DFT results

DFT (r2SCAN) run on hexagonal MoHfSi (space group P-62m, hexagonal) finished: theoretical bandgap energy = 0.00 eV
r2SCAN+SOC run on tetragonal ZrCo2Si2 (space group I4/mmm, tetragonal) finished: density of states within about 0.2 eV of the Fermi energy = 0.441 states/eV per atom
AM05 run on tetragonal Sr4Sb2S (space group I4/mmm, tetragonal) finished: theoretical minimum direct band gap = 0.897 eV
hybrid DFT (HSE06) run on HfO (space group P-62m), -1% uniaxial strain along [11-20] finished: strain energy Es = 1.372 meV/atom, applied uniaxial stress (σ > 0 for tension) = -3.554 GPa
HSE06+D3(BJ) run on cinnabar-type HgSe (space group P3221), +3.6% shear strain between [11-20] and [1-100] finished: theoretical minimum direct band gap = 1.489 eV, direction-averaged hole mass mh (harmonic mean) = 0.750 m_e, median photon energy of the optical transitions = 4.244 eV [observed: unstrained HgSe (F-43m): band gap = 0.0 eV (zero-gap material); unstrained HgSe (zinc blende, F-43m): hole mass = 0.78 m_e (single value)]
optB88-vdW run on tetragonal Ti2SrPbO6 (space group P4/mmm, tetragonal), at 6 GPa (remark: doubtful) finished: direction-averaged hole mass mh (harmonic mean) = 1.450 m_e
DFT (PBEsol) run on Y3Tl (space group Pm-3m), -1.5% biaxial strain in the (111) plane finished: density of states within about 0.2 eV of the Fermi energy = 1.385 states/eV per atom, average electron speed at the Fermi level = 2.402 10⁵ m/s, strain energy Es = 4.165 meV/atom, average of the two in-plane principal stresses (tension taken as positive) = -1.712 GPa
hybrid DFT (HSE06) run on monoclinic La4Mg4N4SO3 (space group Cm, monoclinic), under biaxial strain of +4.5% in the (001) plane, other dimensions fixed (remark: doubtful: two programs disagree under PBEsol) finished: strain energy Es = 38.14 meV/atom
PET-MAD-S 1.6 (machine-learned potential) run on tetragonal Pb5InAg (space group P4/mmm, tetragonal) finished: atomic volume = 30.3 A^3/atom
GW (G0W0@HSE06) run on monoclinic SnMg3Si2O8 (space group C2/m, monoclinic), under biaxial strain of +2% in the (100) plane, other dimensions fixed finished: theoretical minimum direct band gap = 4.655 eV
DFT-LDA run on Pd2CuIn (space group P4/mmm) finished: atomic volume = 14.5 A^3/atom
PET-OMat-S (machine-learned potential) run on tetragonal ZnW8 (space group I4/mmm, tetragonal) finished: B0 = 256 GPa
DFT-LDA run on trigonal Hf4Mg2CN (space group P-3m1, trigonal) (remark: doubtful: it includes the strain energy of another functional's geometry) finished: formation enthalpy = -0.84 eV atom⁻¹
DD-PBE0 run on tetragonal LaNaCs2F6 (space group I4/m, tetragonal), lattice parameters set to Rb2NaLaF6 values finished: theoretical bandgap energy = 11.66 eV
MS2 run on tetragonal GaKSe2 (space group I-42d, tetragonal) (remark: doubtful: it includes the strain energy of another functional's geometry) finished: formation enthalpy = -0.98 eV atom⁻¹
hybrid DFT (HSE06) run on tetragonal PbPd2Sc2 (space group P4/mbm, tetragonal), (110) plane strained biaxially by -1.5% finished: atomic volume = 19.2 A^3/atom